{"formula": "gaseous Ge(Me-amd)2", "case": "name: bis(N,N'-dimethylacetamidinato)germanium", "xc": "ωB97X-D3(BJ)", "center-to-ligand d_min(Ge–N) [Å]": 1.978, "longest Ge–N distance from the central atom to a ligand [Å]": 2.249, "smallest N–Ge–N valence angle [degrees]": 62, "maximum N-Ge-N angle [degrees]": 135}